DFT results

* Co3Cu4 in I4mm, (1 0 0) surface plane, 6.2 Å thin film: r2SCAN+rVV10 WF 4.50 eV
* Ge2C in I-4m2, (1 0 0) surface plane, 7.0 Å thin film: DFT (r2SCAN) WF 4.60 eV
* Zr6MoAg in C2/m, (1 0 0) surface plane, 4.7 Å thin film: DFT (LDA) WF 4.20 eV
* Sc6SiS5 in C2/m, (0 1 0) surface plane, 5.5 Å thin film: hybrid DFT (HSE06) WF 2.72 eV
* HfTa2MoC4 in C2/m, (0 1 0) surface plane, 4.7 Å thin film: WC WF 4.19 eV
* Hf4NiGe in I422, (1 0 0) surface plane, 6.5 Å thin film: DFT (r2SCAN) WF 3.06 eV
* SrCuSn2 in Cmcm, (001) surface, 6.8 Å film: DFT (r2SCAN) WF 4.03 eV
* Ca2Au3Al4Si2 in Cmmm, (110) surface, 8.1 Å film: vdW-DF-cx WF 3.89 eV
* Fe3Co2Ni in P4mm, (1 1 0) surface plane, 3.5 Å thin film: DFT (PBEsol) WF 4.70 eV
* Sc2BiSbTe6, P replacing Te (site 1 of 6) in a sheet, substitution level 1/12: DFT (LDA) (remark: doubtful) WF 6.00 eV
* Pt5Zn2Al in Pbam, (1 0 0) surface plane, 5.4 Å thin film: r2SCAN+SOC WF 4.84 eV
* ScHfZn2 in Fm-3m, (1 1 0) surface plane, 6.9 Å thin film: r2SCAN+SOC WF 4.15 eV
* W6Ag, (110)-oriented film, slab thickness ca. 8 Å, Miller indices {521} referred to the underlying cubic lattice: DFT (LDA) WF 4.36 eV
* TiV2Mo in Fm-3m, (1 1 0) surface plane, 4.3 Å thin film: hybrid DFT (HSE06) WF 4.35 eV
* MgLa2Ga2, (100) film, about 8 Å thick (on the ordered crystal's own axes): DFT (PBEsol) WF 3.00 eV
* La6PtZn5 in Cmmm, (1 0 0) surface plane, 7.8 Å thin film: r2SCAN+rVV10 WF 3.18 eV